TiZrCa2Ge2O10 (P-1) by DD-r2SCANH with spin-orbit coupling -> minimum direct energy gap less the fundamental gap with the dielectric-dependent hybrid DD-r²SCANH 0.12 eV
Zr8O2N3 (C2/m) by r²SCAN -> average volume per atom 14.8 Å³ per atom
berdesinskiite (V2TiO5) by r2SCAN+U -> formation energy from the elements -2.79 eV/atom
LaMgNi2 (Pmma), (001) surface, no spin by r²SCAN -> vacuum work function 3.46 eV
Ga24In7PbN32 (P-43m) by r2SCANh -> volumetric mass density 6.58 g/cm3, decomposition energy (negative if stable) 102 meV per atom
InLa2O2 (I4/mmm) by r2SCAN+rVV10 -> magnetic moment 0.00 Bohr magnetons per atom
CoMn3Si4 (R3), point defect Si_i by r²SCAN -> V(host + one Si atom) − V(host) 15.6 Å³, change in the cell's net magnetic moment due to a single silicon interstitial -4.4 μB
Ta2Te2Se (C2/m), (20-1) facet by r2SCAN+rVV10 -> vacuum work function 4.91 eV
Au2Cu3 (I4/mmm), (103) facet by r²SCAN -> vacuum work function 4.68 eV
VSCl (Pmmn) by r2SCAN+D4 (remark: the magnetic order is undecided) -> magnetic moment 0.00 Bohr magnetons per atom
Ga3Ca2 (Cmcm) by r²SCAN -> incompressibility 44 GPa
Ir5Ge7 (I4mm) by r²SCAN -> average volume per atom 16.5 Å³ per atom